At the PBEsol level, a 2D sheet of InGe2SbS5 (remark: doubtful) shows an EA of 4.77 eV.
According to PBEsol, a 2D sheet of indium(II) sulfide (uniaxial strain of -1.5% in the sheet plane, transverse to the shortest primitive vector) has an EA of 4.42 eV.
At the r2SCAN level, a 2D sheet of arsenious oxide shows an EA of 2.09 eV.
At the PW91 level, a 2D sheet of Ga2In2SSe3 (ε_biax = +4.8% in plane) (remark: doubtful) shows an EA of 5.07 eV.
At the HSE06 level, a sheet of GeBiSbTe4 (-1% uniaxial strain in its plane, at right angles to a shortest lattice vector) (remark: doubtful) shows an EA of 4.86 eV.
According to PBE, a 2D sheet of GeSb2S4 (remark: doubtful) has an EA of 5.00 eV.
According to LDA, a 2D sheet of tin dibromide has an EA of 4.23 eV.
According to HSEsol, a 2D sheet of vanadium(IV) sulfide (using the MoS2 cell parameters) has an EA of 5.48 eV.
At the r²SCAN+D3(BJ) level, a 2D sheet of Ga4SeS3 (+1.6% in-plane uniaxial strain perpendicular to the shortest lattice vector, other dimensions fixed) (remark: doubtful) shows an EA of 3.76 eV.
According to rev-vdW-DF2, a sheet of SnGeSe2 has an EA of 4.15 eV.
According to PBEsol, a sheet of In6Se5S (+1% uniaxial strain along a shortest lattice vector) (remark: doubtful) has an EA of 4.45 eV.
According to PBE+SOC, a 2D sheet of GaTlSSe (remark: doubtful) has an EA of 5.19 eV.